First-principles data

We ran r²SCAN on r²SCAN+rVV10 geometries on a Si atom (bonded to 2 N and 2 C) of intact adsorbed SiMe2(NMe2)2 on bare m-HfO₂(1̄11) surface (θ = 0.76 nm⁻²) (remark: at best metastable, as a reacted form is lower) and found that its initial-state Bader charge of Si (no core hole) is 2.89 e, its net Bader charge of the core-ionized silicon atom, core-hole charge included is 2.27 e and its adsorbate Bader electron gain in the core-hole state (overstates charge transfer) is 0.14.